{"compound": "TaNiRh₂", "space_group": "P4/mmm, #123", "method": "r2SCAN", "bare conduction-electron plasma energy Ep [eV]": 4.27, "lowest principal unscreened plasma frequency [eV]": 3.80, "lowest plasmon energy ħω_pl [eV]": 9.77, "αs (opaque sample) [%]": 41, "daylight transmittance of a 10 nm film [%]": 9, "spectral width of the hyperbolic regime [eV]": 0.00}
{"compound": "CaAlNpO₆", "space_group": "P-31c, #163", "method": "r2SCAN", "density-of-states mass of conduction electrons [mₑ]": 15, "electron effective density of states (Nc) at 300 K [per cm³]": 1.4e+21, "energy separation to the next conduction band [eV]": 0.00, "hole eff. mass [mₑ]": 3.7, "valence band DOS mass [mₑ]": 3.8, "Nv at 300 K [per cm³]": 1.9e+20}
{"compound": "Ba₃Sr₈Ca", "space_group": "P-31m, #162", "method": "r2SCAN", "computed band gap [eV]": 0.00}
{"compound": "LiYCr2O8", "space_group": "I-4m2", "method": "r2SCAN", "NN Cr–O separation [angstrom]": 1.63, "NN Y–O separation [angstrom]": 2.28, "NN Li–O separation [angstrom]": 2.29}
{"compound": "K₂USi₆O₁₅", "space_group": "C2/c, #15", "method": "r2SCAN+U", "energy above the convex hull [meV per atom]": 0.0, "D_calc [g/cc]": 3.53}
{"compound": "Ti₃CoAl₂C", "space_group": "Fd-3m, #227", "method": "r2SCAN", "reflectance at 450 nm [%]": 46, "reflectance at 550 nm [%]": 50, "reflectance at 633 nm [%]": 51, "reflectance at 650 nm [%]": 53}
{"compound": "Fe₂CrAl", "space_group": "P4/mmm, #123", "method": "r2SCAN", "iron 3d density of states at the Fermi energy per eV per iron atom": 0.80, "chromium 3d density of states at the Fermi energy per eV per chromium atom": 1.05, "aluminum 3p density of states at the Fermi energy per eV per aluminum atom": 0.18}
{"compound": "Ag₂GeS₃", "space_group": "Cc, #9", "method": "r2SCAN", "density-of-states mass of conduction electrons [mₑ]": 0.17, "electron effective density of states (Nc) at 300 K [per cm³]": 1.8e+18, "energy separation to the next conduction band [eV]": 1.10, "hole eff. mass [mₑ]": 1.4, "valence band DOS mass [mₑ]": 2.2, "Nv at 300 K [per cm³]": 8.4e+19}